{"compound": "CoAuInBi", "space_group": "Pmn21", "system": "(010) surface, 14.2 Å film", "method": "DFT-PBEsol", "mean distance to the nearest neighbour [Å]": 2.644, "distance between the film's outermost nuclei [Å]": 14.00, "shortest distance between two atoms [Å]": 2.597}